Task: estimate the ωB97M-V//ωB97X-D3(BJ) result for the gas-phase dissociative ionization e⁻ + BMe2F → BMe2⁺ + F + 2 e⁻ (remark: not checked against measurements).
Answer: thermochemical threshold energy at 0 K 13.22 eV

Task: estimate the r2SCAN+rVV10 result for SiCl4 on C(100)-(2×1):H with one H per dimer carbon (non-dissociative adsorption, θ = 0.99 nm⁻²).
Answer: shortest nonbonded distance from adsorbate Cl to surface H 2.92 Å and largest change in Si-Cl bond length on adsorption 0.002 Å

Task: estimate the r2SCAN-D4//ωB97X-D3(BJ) result for the gas-phase ion-pair formation e⁻ + InF2Br → InFBr⁺ + F⁻ + e⁻ (remark: not checked against measurements).
Answer: thermochemical threshold energy at 0 K 9.50 eV

Q: What does ωB97M-V//ωB97X-D3(BJ) give for the gas-phase dissociation C6H6 → Ph + H (parent molecule: benzene) (remark: not checked against measurements)?
A: The bond dissociation energy at 0 K is 4.83 eV.

Q: What does DD-r2SCAN give for a Ga antisite on the Zn site complexed with an O-site vacancy in InGaZnO4 (P2/m) (cations ordered, O site, first shell of 2 Ga + 2 Zn with mean distance 1.99 Å, m_tot = 1 μB at q = +2 and 0 μB at q = +1, metastable (not lowest-energy) state at q = +2) (remark: one charge is never the lowest (negative U); the pair isn't bound at some charges; such values missed their lab check)?
A: The relaxation energy (charge +2, from the geometry of charge +1) is 1.38 eV, the Huang Rhys factor (charge +2, from the geometry of charge +1) is 63, the effective phonon energy (charge +2, along the +2/+1 configuration coordinate) is 19 meV, the relaxation energy (charge +1, from the geometry of charge +2) is 1.19 eV, the Huang Rhys factor (charge +1, from the geometry of charge +2) is 49 and the effective phonon energy (charge +1, along the +2/+1 configuration coordinate) is 20 meV.

Q: What does HSE06 + Boltzmann transport with a constant relaxation time give for Ta3Ga2 (P4/mbm) (r2SCAN-relaxed structure) (remark: the same calculation in r2SCAN missed its lab check on Hall coefficients for a constant mean free path; so anisotropic that a polycrystal's value can lie far from the mean)?
A: The ordinary weak-field Hall coefficient at 295 K (negative if electron-like) (field along a) is 3.49 ×10⁻¹⁰ m³/C, the ordinary weak-field Hall coefficient at 295 K (negative if electron-like) (field along c) is 1.01 ×10⁻¹⁰ m³/C and the ordinary weak-field Hall coefficient at 295 K (negative if electron-like) (averaged over directions) is 2.66 ×10⁻¹⁰ m³/C.

Q: What does transition-state theory on r2SCAN+rVV10 give for a single Ta adatom at a B step (with a triangular microfacet) of Cu(111) (remark: this method missed its lab check on barriers; the adatom is metastable, as it's lower once it enters or rearranges the surface; functionals disagree on its spin)?
A: The rate per path of hopping along the step's foot (25 °C) is 5.8e+06 s⁻¹, the rate per path of hopping along the step's foot (100 °C) is 7.5e+07 s⁻¹, the rate per path of hopping along the step's foot (250 °C) is 1.4e+09 s⁻¹ and the rate per path of hopping along the step's foot (400 °C) is 7e+09 s⁻¹.

Q: What does HSE06 on r2SCAN geometries give for an O atom (bonded to 1 In, 1 Ga and 1 Zn; 2.91 Å from the defect) at interstitial H (charge -1; as H on metal; nearest metals Ga at 1.6 Å, Zn at 2.0 Å, Zn at 2.1 Å, Zn at 3.2 Å and Zn at 3.3 Å) in amorphous In-Ga-Zn oxide (In:Ga:Zn = 1:3:6) (remark: such values missed their lab check; a learned potential made the glass; usually not the lowest form at this charge)?
A: The quadrupole coupling C_Q of ¹⁷O is 6.60 MHz.

Task: estimate the rev-vdW-DF2 on r2SCAN+rVV10 geometries result for one Ni atom on free-standing graphene with a single C vacancy (remark: not checked against measurements; leaving the opening costs more).
Answer: barrier to pass through the sheet from where it lands 1.93 eV

Task: estimate the r2SCAN result for a (110)-oriented θ-CuAl2 surface ending in a layer of Al and bearing a single Ta adatom in each cell (cut with its top layer 1.35 Å above the next (Al) layer, termination variant 1, 163 Å² surface cell).
Answer: mean Al-Ta bond length between added atoms and the substrate 2.77 Å and mean Cu-Ta bond length between added atoms and the substrate 3.30 Å

Q: What does r2SCAN-D4//ωB97X-D3(BJ) give for the reactant complex of the gas-phase ligand exchange SiH3N(CH3)2 + Zn(C2H5)2 → SiH3CH2CH3 + Zn(N(CH3)2)(C2H5) (spin multiplicity 1) (remark: not checked against measurements)?
A: The enthalpy at 298 K relative to the separated reactants is -30.6 kJ/mol.

Task: estimate the ωB97M-V/SMD//B3LYP-D4 with no outer waters result for the aqueous conversion of [CeCl(OH)(H2O)6]⁺ (dodecahedral, doublet) to [CeCl(OH)(H2O)5]⁺ (pentagonal bipyramidal, doublet) (liquid water as the balancing species) (remark: not checked against measurements).
Answer: standard Gibbs energy change at 25 °C 2.9 kJ/mol

Q: What does r2SCAN ΔSCF on r2SCAN+rVV10 geometries give for a C atom (in C2H5Al; bonded to 3 H and C) of the adsorbed product of the step O-H* + O-AlEt2* → (O)2AlEt* + C2H6 (earlier: AlEt3 monomer binds at O-H and loses Et as C2H6) on hydroxylated α-Al2O3(0001), with 15.3 bridging OH per nm² (coverage 0.73 per nm²) (remark: not checked against measurements; the product may have lower forms)?
A: The core-level C 1s binding-energy shift (relative to C bonded to 3 H and C in gaseous AlEt3) is -1.07 eV, the initial-state part of the C 1s shift (relative to C bonded to 3 H and C in gaseous AlEt3) is -0.41 eV and the final-state (screening) part of the C 1s shift (relative to C bonded to 3 H and C in gaseous AlEt3) is -0.66 eV.

Task: estimate the ωB97X-D3(BJ) result for gaseous LaF2⁺ (singlet, cation of: lanthanum difluoride).
Answer: zero-point energy 0.083 eV

Q: What does DD-r2SCAN give for Si-site Fe in sinoite (Si2N2O) (ground-state configuration in each charge state) (remark: the supercell may bias an open shell's anisotropy; not checked against measurements)?
A: The slope of the formation energy with tensile biaxial strain in the (001) plane (charge -1, Fermi level at the valence band top) is -192 meV/% and the slope of the formation energy with tensile strain under uniaxial stress along [100] (charge -1, Fermi level at the valence band top) is -102 meV/%.

Task: estimate the r2SCAN+rVV10 result for the etch step (*Ge)SiCl3 + HCl(g) → *GeH + SiCl4(g) (HCl breaking the last Si-Ge back bond; once the site has reacted with 2 HCl) on chlorine-passivated Si0.5Ge0.5(100)-2×1 surface with a single Cl bonded to every dimer atom (at the Si atom initially coordinated to three Cl at 2.03, 2.03 and 2.04 Å and one Ge at 2.43 Å, breaking the 2.43 Å bond, 1.22 nm² supercell) (remark: includes the strain of a crowded layer; its k-points omit Γ, so the gap may be too wide; one random arrangement of the alloy).
Answer: theoretical gap of the thin slab with its surface states (before the step) 1.60 eV

Task: estimate the harmonic transition-state theory on RPBE//rev-vdW-DF2 result for the dissociation of adsorbed Ti(C2H4)(CH3)Cl2 into adsorbed Ti(CH3)Cl2 and C2H4 on the Al-terminated Al3Ti(110) surface.
Answer: log10 of the forward rate constant in s⁻¹ (200 °C) 8.5, log10 of the forward rate constant in s⁻¹ (300 °C) 9.4, log10 of the forward rate constant in s⁻¹ (400 °C) 10.0 and log10 of the backward rate constant in s⁻¹ (300 °C, per site at unit coverages) 12.1

Task: estimate the ωB97M-V//ωB97X-D3(BJ) result for gaseous Ir(EtCp)(C2H4) (name: (ethylcyclopentadienyl)(ethylene)iridium).
Answer: C 2p share of the orbital emptied by vertical ionization 49 %, Ir 5d share of the orbital emptied by vertical ionization 46 % and root-mean-square radius of the orbital emptied by vertical ionization 1.9 Å

Q: What does one-shot HSE06 on r2SCAN+rVV10 orbitals and geometries give for a freestanding (112)-oriented tetragonal Hf0.5Zr0.5O2 (P42/nmc) thin film with a thickness of 8 cation layers (indexed with a = 3.6 Å, b = 3.6 Å, c = 5.2 Å, Hf and Zr on alternating planes, each surface with 3 NH in place of O per 37 Å²) (remark: not checked against measurements; sensitive to the arrangement of H; the k-mesh can miss a band edge)?
A: The ionisation energy (mean of both faces) is 5.27 eV, the electron affinity (mean of both faces) is 0.78 eV and the theoretical band gap (counting any surface states) is 4.50 eV.

Q: What does HSE06 (partly with r2SCAN force constants) + T-matrix and Boltzmann transport give for In-site Sn in InN (+1 charge state, 1 × 10²⁰ defects per cm³, excluding scattering by free carriers, isotropic average) (remark: the same calculation in r2SCAN missed its lab check on dopants that give free carriers)?
A: The lattice thermal conductivity at 300 K (with only the defect's mass change) is 132 W/(m K).

Q: What does HISS give for Si3N4/Si(001) interface with a nearby nitrogen vacancy (3.7 Å into the amorphous Si3N4 from interface 1, total charge +1, reaction: the N vacancy + H2 → 2 H on its cations) (remark: one path at one site in one model; not checked against measurements)?
A: The reaction energy (final less initial state) is -1.18 eV.

Q: What does r2SCAN with semicore states give for a Zn atom (bonded to 4 O at 1.93 to 2.04 Å) in amorphous Ga-Zn-O with Ga:Zn = 1:1 (undefected host, quenched structure no. 2) (remark: such values missed their lab check; a learned potential made the glass)?
A: The quadrupole coupling C_Q of ⁶⁷Zn is 13.6 MHz.

Q: What does HSE06 give for a Ga-site vacancy in GaAs (charge -1, spin 1, about C3v symmetry, nucleus: As with 4 Ga at 2.45 to 2.48 Å, 4.13 Å from the atom with the most spin, mean of 6 alike) (remark: probably depends on the cell's size; the isotropic part lacks core polarization; in a test radical the isotropic part was over 25% off the all-electron value)?
A: The principal ⁷⁵As hyperfine value (smallest in size) is -0.06 MHz, the principal ⁷⁵As hyperfine value (middle in size) is -0.46 MHz and the principal ⁷⁵As hyperfine value (largest in size) is 25.6 MHz.

Q: What does HSE06 on r2SCAN geometries give for an In atom (neighbours O at 2.04, 2.14, 2.18, 2.19 and 2.20 Å; nearest metal In at 3.23 Å; 2.89 Å from the defect) at interstitial H (charge +1; as a hydroxyl; nearest metals In at 2.5 Å, In at 2.5 Å, In at 2.7 Å, In at 2.8 Å and In at 2.9 Å) in amorphous In2O3 (remark: such values missed their lab check, which had only other elements; a learned potential made the glass)?
A: The quadrupole coupling C_Q of ¹¹⁵In is 299 MHz and the field-gradient asymmetry η is 0.56.

Task: estimate the ωB97X-D3(BJ) result for gaseous NbFCl2⁻ (quartet, anion of: dichlorofluoroniobium).
Answer: zero-point energy 0.092 eV

Task: estimate the transition-state theory on r2SCAN+rVV10 result for the reaction MoF6 → MoF5* + F* at a full inhibitor layer of acetic acid (bound by AcOH + OH* → C2H3O2* + H2O; 3.4 per nm²) on amorphous SiO2 with 4.1×10¹⁴ OH/cm² (A = 1.45 nm², P = 10 Pa) (remark: not checked against measurements; an unconfirmed saddle; one patch of a glass that a learned potential made; the product can fall back, so it assumes a further step that takes 1 s; the slab has a lower form; with estimated vibrations).
Answer: log10 of the net rate per site in s⁻¹, ignoring competing reactions (250 °C) -13.3, log10 of the net rate per site in s⁻¹, ignoring competing reactions (400 °C) -13.6 and log10 of the net rate per site in s⁻¹, ignoring competing reactions (550 °C) -13.8

Task: estimate the r2SCAN-D4//ωB97X-D3(BJ) result for the gas-phase ligand-exchange reaction AlF3 + Zn(C2H5)2 → Al(C2H5)F2 + Zn(C2H5)F (remark: not checked against measurements; the saddle lies below the separated products; part of the path wasn't followed, so the barrier may be higher).
Answer: transition-state enthalpy at 298 K (relative to the separated reactants, singlet path) -99.2 kJ/mol

Task: estimate the r2SCAN+rVV10 result for ZnEt2 adsorbed on bare NiSi(010), in the setting Pnma, whose b is the shortest axis (non-dissociative adsorption, θ = 0.44 nm⁻²) (remark: the thin slab distorts; the surface is metastable, as it has a lower form; at best metastable, as a reacted form is lower in r2SCAN+rVV10).
Answer: deformation energy of the surface 0.27 eV, deformation energy of the adsorbate 1.34 eV, interaction energy of the deformed adsorbate and surface -3.08 eV and nonlocal dispersion term of the adsorption energy -0.53 eV

Task: estimate the RPBE//rev-vdW-DF2 result for the reaction H2* → 2 H* on Mo(110) precovered with 3.6 Br per nm² (1.12 nm² cell) (remark: not checked against measurements).
Answer: reaction energy (each species adsorbed separately) -0.93 eV

Task: estimate the scalar-relativistic CCSD(T) result for the B + P system (two neutral atoms in free space) (energy: CM frame, scattering: classical, potential: repulsive part, state: lowest found) (remark: not checked against measurements; less sure, as one determinant describes the pair poorly).
Answer: momentum-transfer cross section (at 3000 eV) 0.122 Å²

Q: What does r2SCAN+rVV10 give for one He atom in organosilicate glass (SiCOH) with CH3/Si = 2/3 (Si27C18O45H54 model) (transition-state structure in one cell's limiting constriction, whose centre lies 1.77 Å from the nearest atom of the undistorted network, shortest contact 2.18 Å from guest He to host H) (remark: the glass is a bond-switching model)?
A: The Bader charge of He is -0.01 e, the largest displacement of an atom of the glass is 0.80 Å and the strain energy of the glass is 0.05 eV.

Q: What does rev-vdW-DF2 give for orthorhombic WP (remark: not checked against measurements)?
A: The energy of formation (from solid W and black phosphorus) is -0.39 eV/atom.